Within DFT-r2SCAN, V7Cr in I4/mmm is found to have an ε_1 at 633 nm of 4.8 and an ε_2 at 633 nm of 24. Within r2SCAN+U, FrMn4O8 in C2/m, no. 12 is found to have a formation energy relative to the convex hull of 6 meV atom⁻¹, a mass density of 4.41 g cm⁻³ and a heat of formation with spin-orbit effects included of -1.921 eV atom⁻¹. Within r2SCAN+rVV10, C13H20BNO2 in P-1, no. 2 is found to have a size of the N NMR quadrupolar coupling C_Q of 2.52 MHz and a highest nuclear quadrupole resonance frequency of nitrogen of 2.23 MHz. MnWF6 in R-3, no. 148 was studied in r2SCAN+U, where its Mn magnetic moment equals 4.27 Bohr magnetons and its W magnetic moment equals -0.95 Bohr magnetons.